Calculated properties

Q: What does r2SCAN molecular dynamics give for the recoil ejection of SiHCl2 from the surface of H-passivated Si(100)-2×1 (one H on every dimer atom) after an uptake of 2.5 HCl/nm² (whole SiHCl2 group kicked along the outward surface normal, 1 Si–Si bond to the surface, group's Si atom 1.08 Å below the topmost atom, 1.18 nm² cell, 0 K) (remark: this method missed its lab check on differences between elements' cohesive energies; the threshold for a recoil of one of its atoms alone could be quite different)?
A: The threshold recoil energy is 4.20 eV and the ratio of the threshold recoil energy to the frozen-atom removal energy is 1.45.